Calculated properties

PBEsol ΔSCF on HSE06 geometries run on SiO2/4H-SiC structure (polar faces) after nitridation, Si atom (bonded to 3 C at 1.97 to 2.01 Å; 3.0 Å from the defect's centre; 0.5 Å into the 4H-SiC from the interface at the Si face (0001) of 4H-SiC) at an O vacancy with added H (charge -1; 1.6 Å into the amorphous SiO2 from the interface at the Si face (0001) of 4H-SiC) in a stack (remark: atoms' shifts narrowly missed their lab check; one small model of the interface; a lower structure may be missing; the frozen core made Si's shifts 12% too large in test molecules) finished: Si 2p chemical shift relative to the same atom in the absence of the defect = -2.35 eV, Si 2p initial-state shift referenced to the same atom without the defect = -1.92 eV, final-state term of ΔEB(Si 2p) relative to the same atom in the defect-free model = -0.43 eV
HSE06 ΔSCF run on Si4O5N2/Si(001), Si atom (bonded to 1 H at 1.49 Å and 3 Si at 2.29 to 2.34 Å; bonded to the added H; 0.9 Å into the Si from the interface) at interstitial H (charge -1; 1.0 Å into the Si from the interface) in a stack (remark: atoms' shifts narrowly missed their lab check; one small model of the interface; a bond of the stack has broken; the frozen core made Si's shifts 12% too large in test molecules) finished: Si 2p chemical shift relative to the same atom in the absence of the defect = -0.58 eV
PBEsol ΔSCF on HSE06 geometries run on SiO2 on Si(001), Si atom (bonded to 1 H at 1.49 Å and 3 Si at 2.31 to 2.53 Å; 3.9 Å from the defect's centre; 0.9 Å into the Si from the interface) at a regular Si-Si bond with added H (charge -1; 0.3 Å into the amorphous SiO2 from the interface) in a stack (remark: atoms' shifts narrowly missed their lab check; one small model of the interface; the passivant doesn't stay bonded at the defect; the frozen core made Si's shifts 12% too large in test molecules) finished: Si 2p binding energy minus its mean over interior atoms of the silicon without the defect = -0.96 eV, initial-state term of the Si 2p XPS chemical shift, measured from the mean peak position within the Si layer of the defect-free model = -1.08 eV, final-state relaxation part of the Si 2p chemical shift vs. the average line inside defect-free silicon = 0.12 eV
PBEsol ΔSCF on HSE06 geometries run on HfO2/SiO2 bilayer on (001)-oriented Si0.75Ge0.25 epitaxially strained to the Si lattice, Si atom (bonded to 3 Si at 2.35 to 2.37 Å and 1 Ge at 2.39 Å; 3.9 Å from the defect's centre; 7.3 Å into the Si0.75Ge0.25 from the Si0.75Ge0.25/SiO2 interface at the channel's upper face) at a Si vacancy (charge 0; spin moment 2 μB; 7.3 Å into the Si0.75Ge0.25 from the Si0.75Ge0.25/SiO2 interface at the channel's upper face) in a stack (remark: atoms' shifts narrowly missed their lab check; one small model of the interface; the alloy is an ordered stand-in; the mean of any spin-split line; the frozen core made Si's shifts 12% too large in test molecules) finished: shift in the silicon 2p core-electron binding energy from its mean inside the pristine Si0.75Ge0.25 = -0.15 eV